DFT results

* Cs₂AgCuO₄ [Amm2, #38]: DFT (PBEsol) (remark: doubtful) harmonic average of the effective mass of holes over crystal directions 2.160 m_0
* NbNi₈, (100) thin film, approximately 11 Å thick, {110} in cubic notation, with copper replacing the outermost nickel: DFT (LDA) computed Eg 0.0 eV